crystal  space group  system  theory  remark  result
Sn₄Zn₄AsP₅Sb₂  P1, triclinic  -  HLE16  -  calculated band gap 0.6 eV
Ga₂Nb₂Hf  P4/mbm, tetragonal  (100) slab, d_slab = 17.5 Å  DFT (PBEsol)  -  work function 4.0 eV
Sn₅Si₂Ge₇  R3m, rhombohedral  neutral missing tin atom (site 5 of 5), 42-atom supercell, elemental reference states  DFT (PBEsol)  doubtful: a label or description may not fit the structure that was computed  formation enthalpy -0.1 eV
Mg8SiSn3  Pm-3m  -  HSE06 hybrid DFT  -  calculated direct gap Eg,dir 0.334 eV
TaCo4Al3  I4/mmm  (100) surface, 4.1 Å film  HSE06 hybrid DFT  -  calculated band gap 0.0 eV
YSc3In2N6  P-3m1  neutral Sc-on-In antisite, 36-atom cell, from the pure elements  DFT (PBEsol)  -  formation enthalpy -4.3 eV
MoTa₃  I4/mmm, tetragonal  (100) slab, d_slab = 4.6 Å  DFT-LDA  -  density of states N(E) averaged over approximately EF ± 0.2 eV 1.419 states/eV per atom
ZnAcAsO  P4/nmm, tetragonal  (101) slab, d_slab = 3.8 Å  HSE06 hybrid DFT  -  γ_surf 0.7 J m⁻²
Ge₃As₂P  C2/m, monoclinic  2D sheet, 1L  r2SCAN+rVV10  -  calculated band gap 1.9 eV
AgAuYCa  F-43m, cubic  neutral missing calcium atom, 32 atoms/cell  SCAN+rVV10  -  density of states N(E) averaged over approximately EF ± 0.4 eV 0.648 states/eV per atom
Ga₂Ni₈Sb  -  (001)-oriented film, thickness ≈ 11 Å, indices referred to the ordered cell, Co substituted for the outermost Ni  DFT (PBEsol)  -  net magnetic moment μ 0.2 Bohr magnetons per atom
Bi₂Ba₅O₂  C2/m, monoclinic  -  DD-r2SCANH  -  calculated band gap 1.6 eV
PtMo  Pmma, orthorhombic  -  r2SCAN meta-GGA  -  formation energy per atom -0.3 eV/atom
Ca₄GeS₅  -  (100)-oriented film, thickness ≈ 9 Å, indices referred to the ordered cell, Zn substituted for the outermost Ca  DFT (PBEsol)  -  ionization energy 5.4 eV
Ga₂Zn₅La  Immm, orthorhombic  (010) slab, d_slab = 14.1 Å  HSE06 hybrid DFT  -  density of states N(E) averaged over approximately EF ± 0.2 eV 0.246 states/eV per atom
MoCoPt14  P4/mmm  neutral Pt vacancy (site 3 of 5), 32-atom cell, from the pure elements  DFT (PBEsol)  -  formation enthalpy 1.8 eV
manganese tungsten oxide  P-1, triclinic  neutral manganese antisite on the tungsten site, 36 atoms/cell  DFT (PBEsol)  -  density of states N(E) averaged over approximately EF ± 0.4 eV 0.305 states/eV per atom; spin polarization near EF -1.11 %; total spin magnetic moment of the cell 2.751 μB; maximum spin magnetic moment on a single atom 4.069 μB
Zn₄La₂MgSi₃  P-4m2, tetragonal  nickel replacing zinc (site 3 of 3), 6.25% Ni doping  r2SCAN+SOC  -  density of states N(E) averaged over approximately EF ± 0.4 eV 0.255 states/eV per atom
Ni₃Sb  Pm-3n, cubic  -  PBEsol+DMFT  -  largest lasting magnetic moment of any d shell in the paramagnetic regime 0.118 μB; maximum equal-time d-shell moment 0.973 μB
Al₂GaN₃  I-4m2, tetragonal  (100) slab, d_slab = 6.3 Å  r2SCAN+D3(BJ)  -  ionization energy 5.9 eV
tungsten diarsenide  C2/m, monoclinic  niobium replacing tungsten, substituted fraction x = 1/12  r2SCAN meta-GGA  -  substitution energy -1.6 eV
Sc₄GeO₈  C2/m, monoclinic  (100) slab, d_slab = 10.1 Å  DFT (PBEsol)  -  ionization energy 8.3 eV
1T-stannic selenide  P-3m1, trigonal  copper replacing tin, substituted fraction x = 1/9  r2SCAN+rVV10  -  total spin magnetic moment of the cell 1 μB; maximum spin magnetic moment on a single atom 0.255 μB
BaAs₃  P2₁/c, monoclinic  (010) slab, d_slab = 11.7 Å  HSE06 hybrid DFT  -  work function 4.0 eV